DFT results

Crystal & Symmetry & System & Method & Remark & Result \\
\hline
Pt6AuSn & P4/mmm & 197Au Mössbauer spectrum & r2SCAN meta-GGA & - & quadrupole splitting (QS) at the Au site 0.12 mm/s; electric field gradient (EFG) V_zz at gold nuclei 1.17 ×10²¹ V/m²; quadrupole asymmetry parameter for gold 0.00 \\
GeLaMn2N & Cmcm & - & r2SCAN meta-GGA & - & AFM ordering temperature (T_N) 306 K; T_MF 927 K; bandwidth of spin-wave excitations 147 meV; maximum magnon propagation speed 60 km/s; velocity of the slowest spin waves 17 km/s \\
Hg2In2Sr & I4/mmm & - & r2SCAN meta-GGA & - & magnitude of C_Q(Hg) 87.7 MHz; highest zero-field quadrupole resonance frequency of the Hg nuclei 43.9 MHz \\
FeNb2Pd9 & P4/mmm & - & r2SCAN+SOC & - & orbital magnetic moment of niobium with spins along the b axis -0.003 μ_B; orbital magnetic moment of iron with spins along the b axis 0.074 μ_B; iron orbital moment m_orb for S ∥ c 0.054 μ_B \\
pseudowollastonite-type BaGeO3 & C2/c & holes & r2SCAN+SOC & The holes are so heavy that they may hop rather than move in bands, which the calculation assumes & largest ratio of power factor to scattering time at 300 K 4.7 ×10¹⁰ W/(m K² s) \\
ordered Zr0.75Ti0.25Co2 & R3m & - & r2SCAN+SOC & - & titanium orbital moment m_orb for S ∥ c -0.036 μ_B; m_orb(Ti) for M ∥ a -0.034 μ_B \\
HgVSbI6 & P312 & - & r2SCAN meta-GGA & - & paramagnetic Curie–Weiss temperature 41 K \\
GeMnO6Ti & P4_2nm & - & r2SCAN+SOC & - & manganese orbital moment m_orb for S ∥ c -0.014 μ_B; m_orb(Mn) for M ∥ a -0.015 μ_B \\
InLa2PtZn & P2_1/m & - & r2SCAN meta-GGA & - & electric field gradient (EFG) V_zz at platinum nuclei 38.8 ×10²¹ V/m²; quadrupole asymmetry parameter for platinum 0.61 \\
NiRh6Zn & C2/m & - & r2SCAN+SOC & - & m_orb(Ni) for M ∥ [2 0 −1] 0.063 μ_B \\
CsTeF5 (cesium pentafluorotellurate(IV)) & Pnma & CB electrons & r2SCAN+SOC & - & Seebeck coefficient S at T = 300 K and doping concentration 1e+21 cm⁻³ -35 μV K⁻¹ \\
Ti3NiIr2Zn2Al & Amm2 & - & r2SCAN meta-GGA & - & magnitude of C_Q(Ir) 180 MHz; highest zero-field quadrupole resonance frequency of the Ir nuclei 90.7 MHz \\